Simulation summary

Formula, Symmetry, Functional, Remark, Bulk elastic modulus [GPa]
Ca3La3AsP2S3, Cm, PET-MAD-S 1.6 (machine-learned potential), -, 56
VWP2, Pmc21, DFT-PBEsol, -, 205
Hf2FeCoAl8, I4/mmm, PET-OMat-S (machine-learned potential), -, 115
Sc3ZnAlIn, I4/mmm, PET-MAD-S 1.6 (machine-learned potential), -, 73
HfZr2Zn3Al6, C2/m, PET-MAD-S 1.6 (machine-learned potential), -, 101
Ag2CdGeS2Se2, Fmm2, DFT-PBEsol, -, 61
PdAl2, Fm-3m, PET-OMAD-S (machine-learned potential), -, 122
Ba3PtAu2P3, R32, hybrid DFT (HSE06), -, 69
Ta4CN3, Pm, MACE-MPA-0 (machine-learned potential), -, 284
NbPtGe, P63mc, hybrid DFT (HSE06), -, 191
Sb2Se2ICl, C2/m, rVV10, -, 27
TiPtIn, P63/mmc, DFT-PBEsol, -, 161
LiTaOsPb, F-43m, DFT-PBEsol, -, 175
Mn2OsSi, F-43m, hybrid DFT (HSE06), not the ground state, 189
Zr8AlIn, P4/m, hybrid DFT (HSE06), -, 95
NaLiSnO3, C2, SevenNet-0 (machine-learned potential), -, 61
BaZrAs2O8, P-3, MACE-MPA-0+D3(BJ) (machine-learned potential), -, 36
MgSi, Pnma, DFT-PBEsol, -, 65
Zn2SnGeN4, I-4, PET-OMat-S+D3(BJ) (machine-learned potential), -, 152
CaAg3B, P-6m2, MACE-MPA-0 (machine-learned potential), -, 61
RuCo2GeSi2, P4mm, PET-OMat-S (machine-learned potential), -, 176
Cs3KAg2Sb2, Pm, PET-OMat-S+D3(BJ) (machine-learned potential), -, 16
YAu2Ge2, I4/mmm, hybrid DFT (HSE06), -, 105
BeZnS2, I-42d, SevenNet-l3i5 (machine-learned potential), -, 77
Ga4AlAs2Sb3, Imm2, DFT-PBEsol, -, 58
LaCu4Pd, F-43m, DFT-PBEsol, -, 124
Ba4Te3O, Pm-3m, hybrid DFT (HSE06), -, 33
NbNi, P21/m, DFT (r2SCAN), -, 203
MnPdNi2, P4/mmm, DFT-PBEsol, -, 192
Ti2CoRuPt2Al2, C222, PET-OMat-S (machine-learned potential), doubtful: it relaxed to a cell whose proportions differ from the given one's by over 8%, 188
CrMnAl, I4mm, hybrid DFT (HSE06), -, 218
MgLaCu2Al, I-4m2, hybrid DFT (HSE06), -, 67